DFT-HSE06 run on MgZnO2 [Pna21], (100) surface, 14.1 Å film finished: IP = 6.56 eV
DFT-PBEsol run on Ge₃O₄ [Pbam, no. 55], (010)-oriented surface, 20.9-Å-thick slab finished: IP = 5.79 eV
DFT-HSE06 run on BaCdBiF, (100) film, about 9 Å thick (on the ordered crystal's own axes) finished: IP = 3.14 eV
r2SCAN+rVV10 run on HfS₂ (hafnium disulfide) [R3̄m, no. 166], two-dimensional crystal, 3 ML finished: IP = 6.68 eV
DFT-HSE06 run on SrBiF5 [C2/c], (010) surface, 8.0 Å film finished: IP = 7.00 eV
DFT (LDA) run on Sn3S3Se2Te [Cm], sheet, 1 layer (remark: doubtful) finished: IP = 5.88 eV
DFT-HSE06 run on MgHg₄STe₄ [Imm2, no. 44], (010)-oriented surface, 9.1-Å-thick slab finished: IP = 5.39 eV
rVV10 run on LaAt3 [Cmcm], sheet, 1 layer finished: IP = 5.57 eV
DFT-r2SCAN run on In₂HfO₅ [Cmcm, no. 63], (001)-oriented surface, 10.7-Å-thick slab finished: IP = 6.35 eV
AM05 run on cesium silver iron chloride double perovskite, (110)-oriented surface, 10.7-Å-thick slab (remark: not the ground state) finished: IP = 5.45 eV
DFT-HSE06 run on MgLuAlO₄ [R3m, no. 160], (112̄0)-oriented surface, 5.0-Å-thick slab finished: IP = 6.20 eV
mBEEF run on RbK₅As₂ [P3m1, no. 156], (112̄0)-oriented surface, 14.4-Å-thick slab finished: IP = 2.37 eV
DFT-HSE06 run on CaY2Se4 [Imma], (110) surface, 8.7 Å film finished: IP = 5.72 eV
DFT-r2SCAN run on CdZnS2 [Pmn21], (110) surface, 3.4 Å film finished: IP = 6.11 eV
HLE16 run on CaSn₂Te₃, (001)-oriented slab, thickness ≈ 13 Å, indexed as {110} in the underlying cubic cell finished: IP = 5.83 eV
DFT-PBEsol run on CsNaPtAs2 [Cmcm], (100) surface, 6.8 Å film finished: IP = 1.35 eV
HSE03 run on PbFAt, two-dimensional crystal finished: IP = 6.40 eV
DFT-HSE06 run on DyAgTe2 [P-421m], (001) surface, 4.7 Å film finished: IP = 6.31 eV
DFT-HSE06 run on CsZnInP₂ [C2/m, no. 12], (110)-oriented surface, 11.9-Å-thick slab finished: IP = 3.51 eV
GAM run on CdCN2 [R-3m], (11-20) surface, 12.3 Å film finished: IP = 4.88 eV
DFT-r2SCAN run on SnSiGe2 [Imm2], (110) surface, 11.8 Å film, hydrogen-capped finished: IP = 4.61 eV
r2SCAN+rVV10 run on PtSn₂Nb₂S₁₀ [Cm, no. 8], two-dimensional crystal, 2 ML finished: IP = 5.91 eV
r2SCAN+D3(BJ)-ATM run on InGaSeTe [P3m1, no. 156], two-dimensional crystal, 3 ML (remark: doubtful) finished: IP = 5.55 eV
rVV10 run on HfNAt [Pmmn, no. 59], two-dimensional crystal, 2 ML finished: IP = 5.17 eV
DFT-HSE06 run on MoSTe, sheet finished: IP = 5.55 eV
r2SCAN+rVV10+SOC run on ZrTaN₃ [Pnma, no. 62], (100)-oriented surface, 11.4-Å-thick slab finished: IP = 5.75 eV
DFT-HSE06 run on Eu₂H₃Br [P3̄m1, no. 164], (112̄0)-oriented surface, 7.9-Å-thick slab finished: IP = 2.85 eV
DFT-r2SCAN run on Sr₃In₂P₄ [Pnnm, no. 58], (001)-oriented surface, 6.4-Å-thick slab finished: IP = 3.95 eV
DFT-r2SCAN run on RbBaHgBi [F4̄3m, no. 216], (110)-oriented surface, 5.9-Å-thick slab finished: IP = 2.88 eV
DFT-HSE06 run on YSO [Cmce], (110) surface, 10.2 Å film finished: IP = 4.72 eV
DFT-PBEsol run on GaAl₄N₅ [I4̄, no. 82], (100)-oriented surface, 13.9-Å-thick slab finished: IP = 5.71 eV
HSEsol run on VTeI [P2₁/m, no. 11], two-dimensional crystal, layer number N = 1 finished: IP = 5.66 eV